First-principles data

r2SCAN predicts that neutral Co on the Cr site (Co_Cr) in CrCo2Zn2 (#139) (25-atom host supercell, chemical potentials taken from the elemental phases) has a defect formation energy of 0.1 eV. HSE06 gives the (110) surface of MoNiCu2 (P4mm) (7.3 Å film) (remark: doubtful: it includes the strain energy of another functional's geometry) a specific surface energy of 2.1 J/m^2. HSE06 gives the (11-20) surface plane of Ti2InS (#160) (6.7 Å thick film) an average DOS within approximately ±0.2 eV of the Fermi level of 0.547 states/eV per atom. PBEsol+DMFT gives Mg substituting for Mn in MnCo2Sn (Fm-3m) (1 in 8) a maximum PM-phase persistent d-shell moment of 3.594 μ_B and a max. instantaneous d moment of 3.738 μ_B. PBEsol predicts that Ta4Nb5W (#38) has an average DOS within approximately ±0.4 eV of the Fermi level of 1.252 states/eV per atom, a highest Γ-point phonon frequency of the simulation cell of 214.4 cm^-1 and a mixing energy relative to Ta2W3 and Ta2Nb3 in the I4/mmm structure of 5.2 meV atom⁻¹. r2SCAN predicts that a Fe atom occupying a Ru lattice site (Fe_Ru) in Sc3RuAl2 (#123) (1 out of 4) has a unit cell dimension a of 3.299 angstrom, a c-axis lattice parameter of 10.02 angstrom, a mean dopant–neighbour distance over the 8 closest atoms of 2.748 angstrom and a ΔV/V (per-atom volumes) of -0.564 %. HSE06 predicts that the (11-20) surface plane of Y3ScC2Se2 (#156) (5.5 Å thick film) has a calculated direct gap Eg,dir of 1.006 eV. r2SCAN predicts that a sheet of InGaCl6 has an electron affinity χ of 3.8 eV.